Simulation summary

amorphous InGaZnO4, O atom (bonded to 1 In, 1 Ga and 1 Zn; to 1 In, 1 Ga and 2 Zn without the defect; 2.86 Å from the defect) at interstitial H (charge +1; as a hydroxyl; nearest metals In at 2.6 Å, Ga at 2.7 Å, Zn at 2.7 Å, Zn at 2.8 Å and Ga at 3.0 Å) / r²SCAN (remark: such values missed their lab check; a learned potential made the glass) / ¹⁷O NMR quadrupolar coupling parameter C_Q: 5.99 MHz / quadrupolar asymmetry: 0.15